Simulation summary

vanadium(IV) carbide (VC) [Fm-3m, cubic], under uniaxial tension along [100], all other stress components relaxed / RPBE (remark: the same calculation in r2SCAN missed its lab check; in r2SCAN an instability sets in before the peak) / ideal strength in tension (first peak of the true stress vs. strain curve): 35.2 GPa
rhombohedral lanthanum aluminium oxide, Li_{i} center / r2SCAN with HSE06 band edges (remark: a lower state may be missing; a further charge may be stable) / most positive thermodynamically stable charge state: 1 e / lowest stable charge state: 0.00 e
hydroxylated α-Al2O3(0001), with 15.3 bridging OH per nm², ordered monolayer of the silanetriol C6H3F5O3Si (O-H* + R-Si(OH)3 → O-Si(OH)2R* + H2O, R = pentafluorophenyl), 3.41 molecules per nm², 2 per cell / rev-vdW-DF2 (remark: this kind of calculation missed its lab check; the silanes aren't cross-linked) / monolayer thickness (top atom of the uncoated surface to top atom of the molecules, excluding H): 6.9 angstrom
Li/Al co-doped rocksalt ZnO with 4.17% Li and 4.17% Al on the cation sites, stress-free, Zn44Li2Al2O48 SQS supercell, one configuration / r2SCAN+rVV10 / cell volume per cation: 19.03 Å^3
a-ZnSnO3, reaction Sn-O + H2O → Sn-OH + H-O of one molecule with one Sn-O bond, single site picked for low TS energy, d(Sn–O) = 2.15 Å, attacked Sn coordination 6 O, leaving O coordination 2 Sn + 1 Zn, angles to the bond at that O = 102°, 103° / rev-vdW-DF2 on r2SCAN+rVV10 geometries (remark: not checked against measurements; a learned potential made the glass; other bonds change too; the search is unsure in glasses with a metal) / insertion energy of the intact molecule from the gas phase to a site beside the bond in the empty glass: -0.17 eV
gaseous MoF2, name: molybdenum difluoride / binary-encounter-Bethe (BEB) theory on G0W0 levels//ωB97X-D3(BJ) (remark: not checked against measurements) / maximum total electron-impact ionization cross section: 7.78 Å² / electron energy at the ionization cross section maximum: 92 eV
fluorinated monoclinic HfO2(001), with 7.6 bridging F per nm², C atom (in C5HF6O2; bonded to 3 F and C; C-F 1.32 to 1.39 Å, C-C 1.55 Å) of reacted hexafluoroacetylacetone (enol) (split into C5HF6O2 (on Hf) and H (on O)), coverage 0.95 per nm² / PBEsol ΔSCF on r2SCAN+rVV10 geometries (remark: not checked against measurements; one of several forms of this termination; the surface is metastable, as it has a lower form; other products may be lower; less sure, as electrons probably drifted into a level that the hole pulls down) / C 1s XPS chemical shift vs. gas-phase Hhfac (reference C bound to 3 F and C, heavy-neighbor distances 1.34, 1.34, 1.34 and 1.52 Å): -0.74 eV
divanadium nitride (V2N) [P-31m, trigonal], oxygen trapped by the vanadium vacancy / r2SCAN+rVV10 on rescaled r2SCAN geometries (remark: not checked against measurements) / log₁₀ cv for 50% O trapping at 100 °C (cv in vacancies per host atom): -15.1 / log₁₀ cv for 50% O trapping at 400 °C (cv in vacancies per host atom): -8.6 / log₁₀ cv for 50% O trapping at 800 °C (cv in vacancies per host atom): -5.5
V_O defect in the interface region of Al2O3 on Ge(001), 1.4 Å into the amorphous Al2O3 from interface 1, the upper (001) face of Ge against Al2O3, total charge +1, reaction: H in the O vacancy → the vacancy + H on a nearby anion / DFT-r2SCAN (remark: one path at one site in one model; may include a change elsewhere in the stack; only H's modes are counted; not checked against measurements) / ZPE correction to the forward barrier (H): -0.080 eV / forward-barrier shift from zero-point motion with deuterium: -0.056 eV / ΔZPE of the reverse barrier with hydrogen: -0.186 eV / zero-point correction to the reverse barrier with deuterium: -0.131 eV / zero-point vibrational energy (ZPVE) correction to the energy of reaction, with H: 0.106 eV / zero-point vibrational energy (ZPVE) correction to the energy of reaction, deuterium case: 0.075 eV
Al adatom on Mo(211) / r2SCAN+rVV10 (remark: the slab's magnetism may be an artefact) / distance to the closest Mo atom at the energetically most favorable site: 2.59 angstrom / height h at the preferred adsorption site, above the top atom of the clean surface: 1.23 angstrom / net Bader charge at the lowest-energy adsorption site: 0.45 e / absolute Hirshfeld spin moment of the adatom at its most stable site: 0.01 μB
rutile TiO2 with 2 Al for Ti and 1 O vacancy in 8 formula units, lowest arrangement found, (110) film clamped to the lattice of RuO2, space group Cm, the ideal rutile cell's axes a ≤ b / DFT (LDA) (remark: not checked against measurements; the film keeps a shear from its dopants' order) / length of lattice vector a: 4.430 angstrom / cell parameter along the b axis: 4.430 angstrom / lattice constant c: 3.078 angstrom
Fe(C7H4F6P)2 (solid), molecular crystal, SG C2/c, 2 f.u./primitive cell / rev-vdW-DF2 (remark: this method missed its lab check on differences between like compounds) / ΔZPE of sublimation: -2.3 kJ mol⁻¹